First-principles data

AuBiF4 (Cmmm); PBE+D3(BJ); enthalpy of formation: -1.53 eV/atom
quaternary Heusler CrFeCoGa (F-43m); r²SCAN (remark: doubtful: it includes the strain energy of another functional's geometry); enthalpy of formation: 0.00 eV/atom
HgBe<sub>4</sub>Te<sub>5</sub> (I-4); PET-OMat-S (machine-learned potential); enthalpy of formation: -0.31 eV/atom
SrCaSbI (Pmmm); PBEsol; enthalpy of formation: -1.30 eV/atom
ZrSn2Si3O12 (P1); PBEsol; enthalpy of formation: -2.43 eV/atom
ordered Hf<sub>0.5</sub>Zr<sub>0.5</sub>WMo (Imm2); PET-OMAD-S (machine-learned potential); enthalpy of formation: -0.15 eV/atom
RuCoPdSi<sub>6</sub> (P3m1); optB86b-vdW (remark: doubtful: it includes the strain energy of another functional's geometry); enthalpy of formation: -0.30 eV/atom
SiTi (I-4m2); PET-OMAD-S (machine-learned potential); enthalpy of formation: -0.31 eV/atom [experimental value: SiTi (Pnma): formation enthalpy = -39.2 kcal/mol (298 K)]
Ga<sub>2</sub>AlSbAs<sub>2</sub> (P3m1); r2SCAN+D3(BJ) (remark: doubtful: it includes the strain energy of another functional's geometry); enthalpy of formation: -0.34 eV/atom
Fe<sub>3</sub>CuSbP (Pmc2<sub>1</sub>); PBE; enthalpy of formation: 0.04 eV/atom
NbRu (P4/mmm); r²SCAN; enthalpy of formation: -0.24 eV/atom
ThVB<sub>4</sub> (Cmmm); BLYP (remark: doubtful: it includes the strain energy of another functional's geometry); enthalpy of formation: -0.57 eV/atom